First-principles data

Within r2SCAN, interstitial H neighboring a substitutional C atom in diamond-cubic Ge (trigonal C_3v center with net charge 0, cell parameters taken from experiment) is found to have a length of the H–C bond at the defect center in a supercell of 64 lattice sites with single-k-point sampling of 1.112 Å and a total spin magnetic moment of 1 μ_B.